DFT (PBEsol) gives the (110) surface of Li (space group Im-3m) (9.7 Å film) an average nearest-neighbour interatomic distance of 2.900 Å, a height difference between the highest and lowest nuclei in the film of 7.109 Å and a minimum atomic pair distance r_min of 2.900 Å.
DFT (PBE) predicts that GaSb (space group I-4m2) has an average volume per atom of 24.0 Å^3/atom.
vdW-DF2 gives Fe3Ni2 (space group R-3m) (remark: doubtful: it includes the strain energy of another functional's geometry) a formation energy of 0.11 eV atom⁻¹.
rSCAN gives C substituting for N in willemite-II Si3N4 (space group I-43d) (1 in 16) (remark: doubtful: it includes the strain energy of another functional's geometry) an energy of substitution of 3.23 eV.
DFT (PBE) predicts that InGaScAlO6 (space group R3) has a formation energy of -2.42 eV atom⁻¹.
DFT (LDA) gives the (001) surface of AgCa (space group Cmcm, no. 63) (18.3 Å film) a theoretical energy band gap of 0.00 eV.
Measurements on Au (Fm-3m) find a mean surface energy of 1.39 J/m² (polycrystal). PBEsol+D3(BJ) predicts that the (111) surface of fcc Au (9.4 Å film) (remark: doubtful: it includes the strain energy of another functional's geometry) has a surface formation energy of 1.77 J m⁻².
WC gives the (110) surface of RuTeTi (space group F-43m, no. 216) (10.7 Å film) (remark: doubtful: it includes the strain energy of another functional's geometry) a surface formation energy of 1.49 J m⁻².
rev-vdW-DF2 predicts that a neutral vacant gallium site (VGa) in B32 GaLi (32-atom cell) has a density of states N(E) averaged over approximately EF ± 0.4 eV of 0.159 states/eV per atom.
rev-vdW-DF2 gives a neutral N vacancy (site 7 of 8) in ScB7N8 (space group Cm) (48-atom cell, from the pure elements) a ΔEf of 8.00 eV.
PET-OMAD-S (machine-learned potential) gives the (001) surface of N₃NbTi₂ (space group I4/mmm, no. 139) (12.9 Å film) a surface formation energy of 1.32 J m⁻².
DFT (r2SCAN) predicts that the (110) surface of nantokite (ClCu) (7.5 Å film) has an E_vac − E_CBM of 3.45 eV.